Compound	System	Functional	Remark	Result
substitutional Ni at the Al site of the Σ5 (310)[001] symmetric tilt grain boundary in CsCl-type RuAl	Γ = 1/0.84 atoms/nm²	r2SCAN meta-GGA	not checked against measurements	segregation energy from a substitutional site in bulk RuAl (negative if bound) (most stable site) -0.54 eV
substitutional S on the Ru site at the RuAl(110)/Ti(0001) coincidence interface	solute coverage 1 atom per 1.26 nm², 10:18 coincidence cell, 5.3° rotation, Ti strained -2.2% and -4.2%	RPBE	not checked against measurements; an idealized interface, with no sites tried inside the Ti; the solute relaxes over 1 Å off that site	segregation energy from a substitutional site in bulk RuAl (negative if bound) (most stable site) -1.13 eV
Si substituting for Ru at the coincidence interface of RuAl(110) with N-terminated TiN(111)	most compressed Ru site substituted (one solute per 1.64 nm²), 13:21 commensurate cells, misorientation 11.3°, TiN strains 1.7% and -1.2%	r2SCAN meta-GGA	not checked against measurements; an idealized interface, with no sites tried inside the TiN	segregation energy from a substitutional site in bulk RuAl (negative if bound) -0.30 eV
Cu substituting for Al at the metastable form of the coincidence interface of RuAl(110) with O-terminated α-quartz SiO2(0001)	substituting on the most compressed Al site, one solute atom per 1.26 nm², matched at 10:6 surface cells, rotated by 0°, SiO2 strained by 1.1% and -1%	r2SCAN meta-GGA	not checked against measurements; an idealized interface, with no sites tried inside the SiO2; the partner has distorted; the clean interface may be only metastable; may not be fully relaxed; the host has moments that may be an artifact; the interface was relaxed in a higher electronic state	segregation energy from a substitutional site in bulk RuAl (negative if bound) 0.05 eV